First-principles data

Task: estimate the rev-vdW-DF2 result for solid Sc(C9H15O2)3 (C9H15O2 has SMILES CCCCC(C(C)=O)=C(C)[O-]) (hypothetical molecular crystal built by substitution into the Co analogue's structure, P-1, 2 f.u. per primitive cell).
Answer: mean Sc-O bond length 2.089 Å, shortest intermolecular O-H contact 2.38 Å, shortest intermolecular H-H contact 2.15 Å, shortest intermolecular C-H contact 2.79 Å and shortest intermolecular Sc-C contact 4.38 Å